| Formula | Case | Functional | Remark | C 1s core-level shift (CLS) vs. C bonded to 3 H and N in gas-phase TEMAH, averaged over 4 such atoms [eV] | Initial-state effect on the C 1s CLBE shift, referenced to C bonded to 3 H and N in Hf(NEtMe)4 vapor, mean over 4 such atoms [eV] | Final-state relaxation contribution to the C 1s BE shift with respect to C bonded to 3 H and N in the gas-phase tetrakis(ethylmethylamido)hafnium molecule, averaged over 4 such atoms [eV] |
|---|---|---|---|---|---|---|
| α-cristobalite SiO2(101) with 2.4 OSiMe3 and 2.4 OH per nm² | C atom (in a molecule with no bond to the surface; bonded to 3 H and N; one of 4 alike) of intact adsorbed Hf(NEtMe)4, coverage 0.61 per nm² | r2SCAN ΔSCF on r2SCAN+rVV10 geometries | not checked against measurements; one of several forms of this termination | -0.86 | -0.28 | -0.58 |